First-principles data

## Ar at the Σ19 (116)[1-10] symmetric tilt grain boundary in bcc Mo, one solute atom per 0.61 nm²
RPBE results
remark: only its sign in r2SCAN was checked against measurements
Rice-Wang change in the work of separation per solute atom (negative if embrittling) (solute at its most stable site on either fracture surface): -5.72 eV

## S at the coincidence interface of Ru(0001) with two sheets of graphene, 0.82 nm² per solute atom, 13:16 coincidence of surface unit cells, 13.9° in-plane rotation, strain in graphene of -1% and -1%
RPBE+D4 results
remark: the same calculation in r2SCAN missed its lab check; an idealized interface, with no sites tried inside the graphene; its dispersion energy is unsure; its electronic state is unsure
Rice-Wang change in the work of separation per solute atom (negative if embrittling) (solute on the graphene fracture surface): 3.40 eV

## W at an Al site of the [-111] Σ7 (321) symmetric tilt grain boundary in RuAl with the CsCl structure, 1 solute atom per 1.00 nm²
RPBE results
remark: not checked against measurements
Rice-Wang change in the work of separation per solute atom (negative if embrittling) (solute at its most stable site on either fracture surface): -0.18 eV

## Ge at the Ru/TiN coincidence phase boundary, (0001) plane of Ru against the N-terminated (111) plane of TiN, A = 1.01 nm² per solute, coincidence lattice of 16:13 surface meshes, azimuthal rotation 13.9°, TiN strained by 0.3% and 0.3%
DFT-PBEsol results
remark: the same calculation in r2SCAN missed its lab check; an idealized interface, with no sites tried inside the TiN
Rice-Wang change in the work of separation per solute atom (negative if embrittling) (solute on the TiN fracture surface): -1.62 eV